1. a-InGaZnO4 (cooling rate 270 K/ps), O atom (bonded to 1 Ga and 2 Zn; 3.54 Å from the defect) at interstitial H (charge -1; as a hydroxyl; nearest metals Zn at 2.4 Å, Zn at 2.4 Å, In at 2.5 Å, Ga at 2.6 Å and In at 2.6 Å): HSE06 on r²SCAN geometries (remark: such values missed their lab check; a learned potential made the glass; metals trap two of the electrons, and in HSE06 such forms are almost never as stable as charge +1; the sign means little, as η is near 1) oxygen-17 quadrupolar coupling C_Q 4.71 MHz
2. Ti2CN in I41/amd, Cu migration by the vacancy mechanism, an ordered alloy, on Ti's site, paired with a vacancy of Ti: r²SCAN QTAIM (Bader) net atomic charge of Cu at the saddle point 0.56 e, Cu magnetic moment at the saddle point 0.0 μ_B, relaxation volume at the saddle point 5.2 Å^3, nearest copper-carbon distance at the transition state 1.91 Å, nearest copper-nitrogen distance at the transition state 2.11 Å
3. adsorbed In cluster of size n = 4 on Mo(110), putative global minimum, unreacted with the surface: GGA-PBEsol (remark: the same calculation in r2SCAN+rVV10 missed its lab check; a larger cell may hold a lower, longer shape) binding energy per atom relative to isolated adatoms (positive = bound) 0.21 eV, binding energy of one atom to the rest of the adsorbed cluster, relative to an isolated adatom (positive if bound) 0.36 eV, Eb/n relative to isolated gas-phase atoms (positive = bound) 3.56 eV, ΔE of fission into supported clusters of size 2 and 2 0.36 eV
4. amorphous Si3N4 with surface densities of 4.3 NH2 and 4.3 NH per nm², reaction C11H19O2* + H2 → Hthd + H* at a full inhibitor layer of 2,2,6,6-tetramethyl-3,5-heptanedione (enol) (bound by Hthd + NH2* → C11H19O2* + NH3; 1.7 per nm²), 1.16 nm² supercell: r²SCAN+rVV10 (remark: crowded by its periodic images; one patch of a glass that a learned potential made; the slab has a lower form) dTS(H–O) of the bond formed in the reaction 1.03 Å, dTS(H–Si) of the bond formed in the reaction 1.50 Å, interatomic H–H distance at the TS for a bond that breaks 1.19 Å, dTS(O–Si) of the bond cleaved in the reaction 2.15 Å, lower bound on the saddle-point imaginary frequency 112 cm⁻¹, ZPE correction to the transition-state energy, relative to the separated reactants 0.25 eV
5. MoO(NH2)* rearrangement to Mo(NH)(OH)* over Mo/N-terminated β-Mo2N(001): harmonic transition-state theory on optB88-vdW//rev-vdW-DF2 (remark: the same calculation in rev-vdW-DF2 missed its lab check on barriers; a much lower path may exist) log10 of the forward rate coefficient in s⁻¹ at 200 °C -13.5, log10 of the forward rate coefficient in s⁻¹ at 300 °C -8.8, log10 of the forward rate coefficient in s⁻¹ at 400 °C -5.6, log10(k_rev/s⁻¹) at 300 °C -4.2
6. pair of neutral P and Cs atoms in vacuum, lowest electronic state found, positive when Cs carries the partial positive charge: scalar-relativistic r²SCAN dipole moment with the atoms 0.25 Å apart 1.42 D, dipole moment with the atoms 0.3 Å apart 0.79 D, dipole moment with the atoms 0.35 Å apart -4.05 D, dipole moment with the atoms 0.4 Å apart -3.71 D, dipole moment with the atoms 0.45 Å apart -3.26 D, dipole moment with the atoms 0.5 Å apart -2.59 D
7. rock salt GaN with Sc on 4.17% of the cation sites, stress-free, one quasi-random Ga46Sc2N48 cell: HSE06 on r²SCAN+rVV10 geometries (remark: the same calculation in r2SCAN+rVV10 missed its lab check) energy above the wurtzite phase 877.1 meV per formula unit
8. HfCp(NMe2)3 adsorbed on amorphous SiO2 with 4.1 OH per nm², coverage 0.69 per nm², intact: r²SCAN+rVV10 (remark: one small patch, and a learned potential made the glass; the surface is metastable, as it has a lower form; at best metastable, as a reacted form is lower in r2SCAN+rVV10) minimum H-bond length, surface O-H···N (H···acceptor distance) 1.63 Å, largest Δr(Hf–N) upon adsorption 0.063 Å, largest Δr(Hf–C) upon adsorption -0.057 Å, largest Δr(C–N) upon adsorption 0.019 Å
9. N on O's site in amorphous Ga-Zn oxide (Ga:Zn = 1:5), at an O site originally bonded to Ga at 1.87 Å, Zn at 2.02 Å, Zn at 2.03 Å, Zn at 2.12 Å, Fermi level at the conduction band minimum, against ½N2 and ½O2: DD-PBE0 (remark: a learned potential made the glass; not checked against measurements, and a related check on crystals missed; one site in one model) ΔEf (charge +1) 6.59 eV, ΔEf (charge -1) 3.29 eV
10. a-InGaZnO (In:Ga:Zn = 4:1:1), In atom (with a share of the trapped electrons; neighbours O at 2.11, 2.15, 2.17 and 2.31 Å; nearest metal In at 2.97 Å; 2.84 Å from the defect) at interstitial H (charge -1; as a hydroxyl; nearest metals In at 2.4 Å, Zn at 2.6 Å, In at 2.8 Å, In at 2.8 Å and In at 3.1 Å): HSE06 on r²SCAN geometries (remark: such values missed their lab check, which had only other elements; a learned potential made the glass; metals trap two of the electrons, and in HSE06 such forms are almost never as stable as charge +1; includes a lasting rearrangement of the glass) ¹¹⁵In C_Q 297 MHz, quadrupolar asymmetry 0.23
11. a-InGaZnO (In:Ga:Zn = 4:2:3), O atom (bonded to 3 In and 1 Zn; 3.05 Å from the defect) at interstitial H (charge +1; as a hydroxyl; nearest metals Zn at 2.3 Å, In at 2.6 Å, In at 2.6 Å, Zn at 2.6 Å and In at 3.0 Å): HSE06 on r²SCAN geometries (remark: such values missed their lab check; a learned potential made the glass; the structure isn't a minimum in HSE06; includes a lasting rearrangement of the glass) oxygen-17 quadrupolar coupling C_Q 3.74 MHz
12. a shorted capacitor of polar (Pca21) Hf0.5Zr0.5O2 (001) between Si-ended CoSi2(001) electrodes, 8 cation planes thick, ordered alloy, fluorite-type CoSi2 strained to fit the film, abrupt single-domain model, polarization counted from cubic fluorite: PBEsol with a finer k-mesh on r²SCAN+rVV10 geometries (remark: the same calculation in HSE06 missed its lab check; the electrode is strained by up to 5.1%) electron barrier height for polarization directed away from the interface 1.31 eV, Φn (P pointing toward the interface) 1.24 eV, hole barrier height for polarization directed away from the interface 2.71 eV, depth of the valence-band maximum below the electrode Fermi level (P toward the interface) 2.78 eV
13. substrate-free ZrO2 film 6 cation layers thick, cut parallel to the (-111) plane of the monoclinic P21/c crystal, 2 substitutional Gd (surface-layer Zr site) and 1 V_O per 44 Å² supercell, clean slab: one-shot HSE06 on r²SCAN+rVV10 orbitals and geometries (remark: not checked against measurements) E_sol vs. Gd2O3 (bixbyite, consumed) and ZrO2 (monoclinic, released) -0.367 eV per Gd
14. surface-bound MoH2 on silicon-terminated Mo3Si(110): rev-vdW-DF2 (remark: this method missed its lab check) E_f relative to Mo(s) and H2(g) 0.55 eV
15. Si(111), with one F on each top Si atom, etch step (*Si)3SiF + CF2(g) → (*Si)2SiF-CF2-*Si (CF2 inserting into the Si-Si back bond), 1.15 nm² cell: transition-state theory on rev-vdW-DF2//r²SCAN+rVV10 (remark: r2SCAN+rVV10 missed its lab check on barriers) lg(r/s⁻¹) per free surface site at 25 °C, starting from the gas at a pressure of 1 Torr -1.1, lg(r/s⁻¹) per free surface site at 250 °C, starting from the gas at a pressure of 1 Torr -0.2, lg(r/s⁻¹) per free surface site at 600 °C, starting from the gas at a pressure of 1 Torr 0.5, log10 of the rate constant (s⁻¹) from the adsorbed state at 25 °C 8.4
16. gaseous titanium tetrachloride (TiCl4), Ti atom (bonded to 4 Cl), one molecule in free space: PBEsol ΔSCF on r²SCAN+rVV10 geometries (remark: its calibration, in a metal, may not carry over; less sure for a transition metal in a compound) vacuum-referenced Ti 2p3/2 core-level binding energy calibrated against one experimental peak 464.55 eV
17. NH3 on an AlN(10-10) slab terminated by one NH2 per top Al atom and one H per top N atom, not dissociated, surface concentration 1.08E14 cm-2: rev-vdW-DF2//r²SCAN+rVV10 (remark: not checked against measurements) adsorbate binding energy Eb (more negative = stronger binding) -0.32 eV
18. gaseous Ir(SiH2Cl)(acac)Cl(CO)2, acac: acetylacetonate: ωB97X-D3(BJ) magnitude of the dipole moment 4.34 D
19. one Sb atom replacing one Si atom 2.5 Å under the Si-terminated (112) face of MoSi2 in its tetragonal form: r²SCAN+rVV10 on rescaled rev-vdW-DF2 geometries (remark: the same calculation in rev-vdW-DF2 missed its lab check on pure metals) substitution energy of Sb for Si (Sb referenced to gas-phase SbH3 minus 3/2 H2, Si to solid Si) 0.81 eV, E_seg (vs. equivalent site 4.4 Å deep, negative when this site is preferred) 0.33 eV
20. the gas-phase dissociation SiMe3(NHtBu) → SiMe2(NHtBu) + CH3: B2GP-PLYP-D3(BJ)//ωB97X-D3(BJ) (remark: not checked against measurements) 0 K bond dissociation energy 3.79 eV
21. bixbyite In2O3 in Ia-3, Ca migration by the interstitial mechanism, path: the lowest for long-range travel, charge +2: GGA-PBEsol (remark: not checked against measurements) Em 1.30 eV, migration volume (positive if pressure raises the barrier) 5.9 Å^3, biaxial strain sensitivity of the activation energy for migration, (001) plane, tension positive, signed minimum over orientations -151 meV/%, highest slope of migration energy vs. tensile biaxial strain in the (001) plane among hop orientations 30 meV/%, lowest (signed) strain coefficient of the migration energy among orientations, under uniaxial tension along [110] -125 meV/%, maximum strain derivative of the migration barrier over orientations, uniaxial stress along [110] (tensile strain positive) 63 meV/%
22. Mo on Te's site beside a vacancy of Te in the same plane in free-standing monolayer 2H-MoTe2: dielectric-dependent range-separated hybrid r²SCAN favoured charge state q for EF in the middle of the gap 0.00 e, highest stable charge state 1 e, most negative stable charge state -1 e
23. GaAs (F-43m) with Se on 1.56% of the As sites (3.4×10²⁰ cm⁻³), periodic array of neutral dopants, at the undoped r2SCAN lattice, no spin-orbit coupling: LAK on r²SCAN geometries (remark: not checked against measurements) dopant scattering strength for electrons 0.43 eV from the band edge at scattering vector 0.96 Å⁻¹, as rms matrix element times cell volume 110 eV Å³
24. formation of SiH3SiH2* and HCl* from Si2H6* and Cl* on the silicon-terminated TiSi(210) surface (indexed with b < c < a): harmonic transition-state theory on optB88-vdW//rev-vdW-DF2 (remark: the same calculation in rev-vdW-DF2 missed its lab check on barriers; the barrier may be too low, as DFT didn't follow the whole path; the barrier may be far too high, as the path may not begin at the reactant's lowest pose) log10 of the reverse rate coefficient in s⁻¹ per surface site at 300 °C, for unit coverages of the reacting species 3.9
25. aqueous half-reaction [MoCl(OH)3(H2O)2] + e⁻ ⇌ [MoCl(OH)3(H2O)2]⁻: r²SCAN-D4/SMD//B3LYP-D4 with 12 explicit outer waters (remark: the method's mean absolute error on like measurements is 0.30 V) standard electrode potential relative to the standard hydrogen electrode (SHE) -0.63 V
26. amorphous In-Ga-Zn oxide (In:Ga:Zn = 5:1:6), In atom (neighbours O at 2.00, 2.06, 2.09 and 2.13 Å; nearest metal Zn at 3.06 Å; 2.46 Å from the defect) at an O vacancy (charge +1; the missing O was bonded to 3 In and 1 Zn; nearest metals Zn at 1.8 Å, In at 2.3 Å, In at 2.5 Å, In at 2.8 Å and In at 2.9 Å): HSE06 on r²SCAN geometries (remark: a learned potential made the glass; it may ionize in a larger cell; this form is never the stable one in HSE06) s-projected atomic spin population (PAW sphere) 0.004 electrons, p component of the local spin magnetization in the PAW sphere 0.003 electrons, nd↑ − nd↓ in the atom's PAW sphere 0.002 electrons
27. tantalum adatom layer on the aluminum-terminated Al3Ta(110) surface, surface cell area 1.4 nm²: RPBE//rev-vdW-DF2 (remark: not checked against measurements) ΔEf per adsorbate at 0.7 nm^-2 vs. Ta(s), mean 2.03 eV, ΔEf per adsorbate at 17.2 nm^-2 vs. Ta(s), mean 0.60 eV
28. amorphous In-Ga oxide (In:Ga = 3:1), O atom (neighbours Ga at 1.91 Å (which has 5 O), In at 2.23 Å (6 O), In at 2.25 Å (6 O), In at 2.36 Å (5 O)), defect-free, quenched sample 1, rearranged to a lower form, 1 eV broadening, energy scale calibrated to ZnO's measured peak: LAK with a full core hole on r²SCAN geometries (remark: such values missed their lab check; a learned potential made the glass) oxygen K-edge photoabsorption onset (defined by σ reaching 0.25 Mb) 532.17 eV, center of mass of the O K-edge XAS spectrum between 528 and 548 eV 537.96 eV, energy of the 1st of 2 peaks in the oxygen K-edge X-ray absorption spectrum 534.0 eV, energy of the 2nd of 2 peaks in the O K-edge XANES 537.0 eV
29. sphalerite zinc(II) selenide, substitutional Sb on the Zn site (Sb_Zn), atoms exchanged with reservoirs of the pure elements: r²SCAN with HSE06 band edges (remark: not checked against measurements) E_form (EF at midgap) 2.84 eV, favored charge state for the Fermi level at the gap center 1 e
30. abstraction TS for SiH3N(CH3)2(g) + CH3(g) → SiH2N(CH3)2(g) + CH4(g), S = 1/2 pathway: ωB97X-D3(BJ) d(Si–H) of the breaking bond 1.62 Å, order of the breaking silicon-hydrogen bond from Mayer analysis 0.70, C-H distance (forming bond) 1.60 Å, MBO of the forming C–H bond 0.30
31. clean W(110), bis(cyclopentadienyl)ruthenium adsorbed, at a gas pressure of 10 Pa, in a 1.13 nm² simulation cell: transition-state theory on optB88-vdW//r²SCAN+rVV10 (remark: not checked against measurements; crowded by its periodic images; the adsorbed molecule has a nearly broken bond) log10(θ) at adsorption-desorption equilibrium for the intact molecule, 250 °C, reactions ignored 0.0
32. P42/nmc-phase Hf0.5Zr0.5O2 whose cation sites are 12.5% Sc and whose O sites are 3.12% vacant, the vacancies compensating the dopant, epitaxially strained to the (001) plane of the polar phase at 0% biaxial strain, in its own lowest-energy orientation, single Hf14Zr14Sc4O62 SQS: r²SCAN+rVV10 volumetric mass density 7.724 g/cm³, effective infrared-active mode frequency 184 cm⁻¹